Calculated properties

formula	symmetry	case	theory	remark	result
monoclinic Sr$_{4}$SeS$_{3}$	C2/m	Li at the Sr position, 4i, frac. coords. 0.37 0 0.13, growth conditions minimizing the defect's E$_{form}$	r2SCAN+rVV10 with HSE06 band edges	further charges may be stable	formation energy with Fermi level at valence band top (charge +2) 1.69 eV; formation energy with Fermi level at valence band top (charge +1) 1.89 eV; formation energy with Fermi level at valence band top (charge 0) 1.54 eV; formation energy with Fermi level at valence band top (charge -1) 2.15 eV
In4As3P	Pmm2	interstitial H, in the growth that favours it most	r2SCAN+rVV10 with HSE06 band edges	-	formation energy with Fermi level at valence band top (charge +1) 1.07 eV; formation energy with Fermi level at valence band top (charge 0) 1.70 eV; formation energy with Fermi level at valence band top (charge -1) 2.93 eV
PbIBr	Pnma	O on Br's site, in the growth that favours it most	r2SCAN+rVV10 with HSE06 band edges	-	formation energy with Fermi level at valence band top (charge +1) 1.16 eV; formation energy with Fermi level at valence band top (charge -1) 2.48 eV
triclinic Rb$_{2}$In$_{2}$(Te$_{4}$O$_{10}$)(TeO$_{3}$)$_{2}$	P$\bar{1}$	Sn at the In position, 1a site, fractional coordinates 0, 0, 0, growth limit where the defect forms most readily	r2SCAN with HSE06 band edges	-	formation energy with Fermi level at valence band top (charge +1) -2.27 eV; formation energy with Fermi level at valence band top (charge -1) 5.07 eV